Calculated properties

When gaseous SiH(OMe)2 (name: hydridodimethoxosilicon) is calculated with binary-encounter-Bethe (BEB) theory on G0W0 levels//ωB97X-D3(BJ) (remark: not checked against measurements), the total ionisation cross section σ_ion for 8 eV electrons is 0.000923 Å², the total ionisation cross section σ_ion for 10 eV electrons is 0.250 Å², the total ionisation cross section σ_ion for 12 eV electrons is 0.571 Å², the total ionisation cross section σ_ion for 15 eV electrons is 1.73 Å², the total ionisation cross section σ_ion for 20 eV electrons is 4.39 Å² and the total ionisation cross section σ_ion for 30 eV electrons is 8.51 Å². We ran binary-encounter-Bethe (BEB) theory on Hartree-Fock orbitals with an ωB97M-V threshold on gaseous Nb(SH)4 (name: tetrakis(sulfanyl)niobium) (remark: not checked against measurements) and found that its total ionisation cross section σ_ion for 8 eV electrons is 0.0102 Å² and its total ionisation cross section σ_ion for 10 eV electrons is 0.231 Å².